Calculated properties

BeCSeSi, nanosheet
functional: HSE
remark: doubtful
ionization energy: 5.57 eV

ordered MoS1.5Se0.5, nanosheet, under an in-plane biaxial strain of +0.5%
functional: HSE06@PBE
remark: doubtful
ionization energy: 5.68 eV

SSb8Se6Te5, nanosheet, under an in-plane biaxial strain of +1%
functional: HSE06@PBE
remark: doubtful
ionization energy: 4.75 eV

GeBiSbTe4, sheet, +1.2% biaxial strain in its plane
functional: GGA-PBE
remark: doubtful
ionization energy: 5.29 eV